First-principles data

ZnGeN2 (R-3m), neutral Ge-on-Zn antisite, 28-atom cell | HSE06@PBE | computed max. energy gap near EF 0.899 eV | computed highest occupied to lowest unoccupied eigenvalue gap 0.899 eV; vs lab value: undoped ZnGeN2 (Pna21): band gap 3.2 eV